Calculated properties

| crystal | space group | case | functional | surface energy σ [J/m^2] |
|---|---|---|---|---|
| hexagonal O3 S4 Sr3 V2(12-30) | P6_3 | terminated by Sr (out of Sr2O), with O, S, O (out of OS), S (out of OS), VS, SrO (out of Sr2O) and S beneath | r²SCAN | 0.63 |
| tetragonal rubidium titanium fluoride (Rb3TiF7) | P4/mbm | (110) slab, terminated by half a layer of Rb2F2, with Rb beneath | r²SCAN | 0.25 |
| orthorhombic dysprosium silver selenide (DyAgSe2) | P2_12_12_1 | (001) slab, Se-terminated, with DyAg, Se and Se beneath | r²SCAN | 0.53 |
| triclinic potassium tin selenide (K2SnSe3) | P-1 | (010) slab, K-terminated, with Se beneath | r2SCAN+rVV10 | 0.26 |
| orthorhombic intermetallic Ni3Sn(100) | Pmmn | Ni3Sn-terminated, with Ni3Sn beneath | r²SCAN | 1.58 |
| orthorhombic lanthanum tin nitride (La3SnN2) | Pmmn | (001) slab, Sn-terminated, with 2 La beneath | r2SCAN+rVV10 | 0.78 |
| orthorhombic potassium cadmium trichloride (KCdCl3) | Pnma | (100) slab, Cl-terminated, with K beneath | r2SCAN+rVV10 | 0.34 |
| tetragonal Cu1 In2 P1 S2(100) | I-4m2 | Cu1 In2 P1 S2-terminated, with Cu1 In2 P1 S2 beneath | r²SCAN | 0.63 |